Computed values

Task: estimate the DFT-PBE result for SrBiO2Br in C2/m.
Answer: enthalpy of formation -1.92 eV per atom

Q: What does DFT-r2SCAN give for BaNiTiSeS2 in No. 63 (spin polarisation off)?
A: The enthalpy of formation is -1.50 eV per atom.

Task: estimate the r2SCAN+rVV10 result for Hf5BAs3 in No. 193.
Answer: enthalpy of formation -0.99 eV per atom

Q: What does DFT-r2SCAN give for W5Si2B in I4/mcm?
A: The enthalpy of formation is -0.15 eV per atom.

Q: What does DFT-r2SCAN give for CsRbNb2O6 in No. 12?
A: The enthalpy of formation is -2.71 eV per atom.

Q: What does r2SCAN+rVV10 give for RhSCl in No. 10?
A: The enthalpy of formation is -0.54 eV per atom.

Q: What does DFT-r2SCAN give for MnCo2Ge2 in P-3m1?
A: The enthalpy of formation is -0.08 eV per atom.

Q: What does r2SCAN+rVV10 give for NaLaNiO4 in P4/nmm?
A: The enthalpy of formation is -2.08 eV per atom.

Q: What does r2SCAN+rVV10 give for CuFeSiO4 in No. 82?
A: The enthalpy of formation is -1.89 eV per atom.

Q: What does r2SCAN+rVV10 give for Ba5PbP2 in C2/c?
A: The enthalpy of formation is -1.06 eV per atom.

Task: estimate the r2SCAN+rVV10 result for yttrium monobromide in No. 11.
Answer: enthalpy of formation -1.44 eV per atom

Task: estimate the r2SCAN+U result for Na4FeO2F3 in C2/m.
Answer: enthalpy of formation -2.45 eV per atom

Task: estimate the DFT-r2SCAN result for Ti2Nb2Ga in No. 139.
Answer: enthalpy of formation -0.25 eV per atom

Q: What does DFT-PBE give for defect chalcopyrite HgIn2Te4 in No. 82?
A: The enthalpy of formation is -0.30 eV per atom.

Q: What does DFT-PBE give for Ta2VCAs in No. 63?
A: The enthalpy of formation is -0.54 eV per atom.

Q: What does DFT-r2SCAN give for Li4Ta2S7 in No. 8?
A: The enthalpy of formation is -1.25 eV per atom.

Task: estimate the r2SCAN+rVV10 result for KRh2GeP in No. 62.
Answer: enthalpy of formation -0.68 eV per atom

Task: estimate the DFT-r2SCAN result for Th3PaO8 in No. 65.
Answer: enthalpy of formation -4.09 eV per atom

Q: What does r2SCAN+U give for Rb3Cr4F12 in No. 148?
A: The enthalpy of formation is -2.91 eV per atom.

Task: estimate the DFT-r2SCAN result for sodium ferrite in No. 227.
Answer: enthalpy of formation -1.72 eV per atom
Experiment gives NaFeO2 (orthorhombic, Pna21) a formation enthalpy of -698.3 kJ/mol (298 K).

Q: What does DFT-r2SCAN give for EuCdPb in No. 186?
A: The enthalpy of formation is -0.57 eV per atom.

Task: estimate the DFT-r2SCAN result for Ni4BeAs in No. 31.
Answer: enthalpy of formation -0.25 eV per atom

Q: What does r2SCAN+U give for Cs3V2Br7 in Cmmm?
A: The enthalpy of formation is -1.65 eV per atom.

Task: estimate the DFT-r2SCAN result for Be3Hf2O7 in No. 113.
Answer: enthalpy of formation -3.26 eV per atom

Q: What does DFT-PBE give for Mn2NiPd7 in No. 65?
A: The enthalpy of formation is -0.15 eV per atom.

Task: estimate the DFT-r2SCAN result for KLaCrOsO6 in No. 216.
Answer: enthalpy of formation -2.21 eV per atom

Q: What does DFT-r2SCAN give for Tl2BaI4 in Cmmm?
A: The enthalpy of formation is -1.30 eV per atom.

Task: estimate the r2SCAN+rVV10 result for CsNb2O4F3 in No. 42.
Answer: enthalpy of formation -2.96 eV per atom

Q: What does DFT-r2SCAN give for Ti4Al3 in No. 191?
A: The enthalpy of formation is -0.40 eV per atom.

Task: estimate the r2SCAN+rVV10 result for KSc2InSe4 in P-6m2.
Answer: enthalpy of formation -1.62 eV per atom

Task: estimate the DFT-PBE result for LaAuZn in Pnma.
Answer: enthalpy of formation -0.68 eV per atom

Task: estimate the DFT-r2SCAN result for FeBe3 in No. 221.
Answer: enthalpy of formation -0.16 eV per atom